Calculated properties

Si (silicon), Ca at a substitutional site (CaSi)
functional: DFT (r2SCAN)
remark: may be far off, from a poor partition
Bader charge of the Ca atom (defect charge +2): 1.36 e
Bader charge of the Ca atom (defect charge +1): 1.33 e
Bader charge of the Ca atom (defect charge 0): 1.32 e
Bader charge of the Ca atom (defect charge -1): 1.32 e
Bader charge of the Ca atom (defect charge -2): 1.31 e

monoclinic ZrO2 [P21/c], Ca on Zr's site
functional: DFT (r2SCAN)
Bader charge of the Ca atom (defect charge 0): 1.57 e
Bader charge of the Ca atom (defect charge -2): 1.57 e

bare CaO(100) surface, top Ca atom (originally bonded to 5 O) carrying 1 acac (the surface has 1 H on its O atoms), 1.37 nm² surface cell
functional: r²SCAN+rVV10
Bader charge of the Ca atom: 1.56 e
total Bader charge of the ligands: -0.91 e
outward displacement of the Ca atom: 0.11 Å
length of the Ca atom's shortest bond to the surface: 2.32 Å
number of the Ca atom's remaining bonds to the surface: 5